Task: estimate the r²SCAN result for Cu (fcc) sigma-9 (221)[1-10] symmetric tilt boundary containing P (solute on the Cu site 1.6 Å away from the interface plane, boundary area of 0.77 nm² per solute atom) (remark: this method missed its lab check).
Answer: segregation energy relative to a substitutional site in bulk Cu (negative = favorable segregation) -0.21 eV

Q: What does r²SCAN give for S segregant at the Ti-terminated Cu(111)/TiN(111) coincidence interface (solute on an Cu site, 1.1 Å from the interface, 0.66 nm²/solute, 4:3 matched surface cells, rotated 30°, TiN strained by -2.4%/-2.4%) (remark: not checked against measurements; an idealized interface, with no sites tried inside the TiN)?
A: The segregation energy relative to a substitutional site in bulk Cu (negative = favorable segregation) is -1.10 eV.